Computed values

hybrid DFT (HSE06) run on monoclinic Fe2Co3Pt4 in C2/m finished: formation enthalpy = -0.49 eV per atom
DFT (r2SCAN) run on monoclinic Ag5Cd in C2/m finished: electronic density of states near the Fermi level (within about 0.4 eV) = 0.269 states/eV per atom
DFT-PBEsol run on hexagonal NaICl2 in P63/mmc finished: electron effective mass = 0.56 m_e
hybrid DFT (HSE06) run on LiCrGe2O6 in C2/c, (001) surface, 10.2 Å film finished: mean distance to the closest neighbouring atom = 1.759 Å, distance between the top and bottom atomic planes of the slab = 9.594 Å, shortest nearest-neighbor distance = 1.674 Å
DFT-PBEsol run on rhombohedral Mg2Sc3MnS8 in R-3m, neutral Cu interstitial (Cu_i), calculated in a cell of 28 atoms finished: electronic density of states near the Fermi level (within about 0.4 eV) = 0.113 states/eV per atom, spin polarisation of the electronic states near the Fermi level = 86.69 %, total spin magnetic moment of the cell = 9 μ_B, highest spin magnetic moment among all atomic sites = 3.883 μ_B
PET-OMat-S (machine-learned potential) run on monoclinic AlBiS2 in P2/c finished: formation enthalpy = -0.74 eV per atom
PET-OMat-S (machine-learned potential) run on monoclinic Ni3Ag6InSb in Cm finished: bulk modulus K = 103 GPa
DFT (r2SCAN) run on monoclinic La3NOS2 in C2/m, Cl incorporated on the S sublattice (ClS) (6-fold site), substituted fraction x = 1/8 (remark: doubtful: a label or description may not fit the structure that was computed) finished: mean distance between the dopant and its 6 nearest neighbours = 3.183 Å